Computed values

GaS3Se4Y8 [R-3m]
functional: r²SCAN
ΔHf: -2.0 eV/atom

P2RbS6Sc [Fdd2]
functional: r2SCAN+rVV10
ΔHf: -1.0 eV/atom

TiNbPd6 [P4/mmm]
functional: r²SCAN
ΔHf: -0.5 eV/atom

Cl9PbRb3Sn2 [P-3m1]
functional: r2SCAN+rVV10
ΔHf: -1.7 eV/atom

F8Fr4Rb3 [C2/m]
functional: r²SCAN
ΔHf: -2.6 eV/atom

Nb2RhV [Ama2]
functional: r²SCAN
ΔHf: -0.3 eV/atom

Cu2Ga2In [P63/mmc]
functional: r²SCAN
ΔHf: 0.0 eV/atom

Na2Co2(C2O4)3·2H2O [P21/c]
functional: r2SCAN+U+rVV10
ΔHf: -1.4 eV/atom

Ga4NiRu2Sc [R-3m]
functional: r²SCAN
ΔHf: -0.4 eV/atom

Ag2CuF6Sr [P21/c]
functional: r2SCAN+U
ΔHf: -2.3 eV/atom

AgCu2F8In [I-4]
functional: r2SCAN+U
ΔHf: -2.0 eV/atom

Cu2PdTe4 [Imma]
functional: r²SCAN
ΔHf: -0.1 eV/atom